First-principles data

NbMo3Ru4 (space group No. 187)
functional: HISS
DOS near EF (about ±0.2 eV): 0.684 states/eV per atom

ZrVS4 (space group No. 10)
functional: BEEF-vdW
remark: doubtful: it relaxed to a cell whose proportions differ from the given one's by over 8%
DOS near EF (about ±0.2 eV): 0.528 states/eV per atom
near-EF spin polarization: 97.64 %
largest local magnetic moment (spin contribution): 1.082 μB

Ti3Mo2Co (space group No. 123)
functional: r²SCAN
crystallographic density Dx: 7.321 g/cm^3
average nearest-neighbor distance ⟨dNN⟩: 2.674 Å
length of lattice vector a: 3.094 Å
c lattice constant: 9.345 Å
mean Co-site bond distance (CN = 14): 2.831 Å

AgCuAl2 (space group R3m)
functional: PBEsol
in-plane ρλ product: 8.608 10⁻¹⁶ Ω m²
ρλ figure of merit for c-axis transport: 10.89 10⁻¹⁶ Ω m²
νH: 0.358
longitudinal sound velocity vl (polycrystalline): 5.027 km/s
vt (polycrystal): 2.364 km/s
Debye temperature ΘD from the average sound velocity: 322.6 K

CsLiZnO2 (space group No. 119)
functional: PBEsol
frequency of the lowest Γ-point optical mode (negative values denote imaginary frequencies): 47.82 cm-1
direction-averaged optical dielectric constant: 3.949
directionally averaged long-wavelength refractive index: 1.987
ne − no: -0.041

Al4N3Sb (space group Cm)
functional: r²SCAN
crystallographic density Dx: 3.800 g/cm^3
average nearest-neighbor distance ⟨dNN⟩: 1.967 Å
length of lattice vector a: 11.60 Å
b lattice parameter: 3.222 Å
c lattice constant: 6.466 Å
∠(a, c) of the conventional cell: 100.6 deg

BeCd3Te4 (space group I-42m)
functional: r²SCAN
frequency of the lowest Γ-point optical mode (negative values denote imaginary frequencies): 41.95 cm-1
mean κ_lat (T = 300 K): 4.617 W/mK
κ_lat ⊥ c at 300 K: 4.848 W/mK
c-axis lattice thermal conductivity at 300 K: 4.155 W/mK
mean κ_lat of the monoisotopic crystal at T = 300 K: 4.718 W/mK

Ba2CuAgGe6 (space group No. 38)
functional: vdW-DF-cx
calculated band gap Eg: 0.00 eV

Ti2W2C3 (space group No. 44)
functional: LDA
calculated band gap Eg: 0.00 eV

HgZn3SeTe3 (space group No. 160)
functional: PBEsol
mean atomic volume: 28.0 Å^3/atom

Hf2Nb2VN5 (space group P3m1)
functional: r²SCAN
crystallographic density Dx: 10.20 g/cm^3
average nearest-neighbor distance ⟨dNN⟩: 2.204 Å
length of lattice vector a: 2.967 Å
c lattice constant: 14.17 Å
mean Hf-site bond distance (CN = 6): 2.269 Å

PtCu3 (space group No. 221)
functional: LDA
DOS near EF (about ±0.2 eV): 0.472 states/eV per atom
avg. Fermi velocity vF: 5.687 10⁵ m/s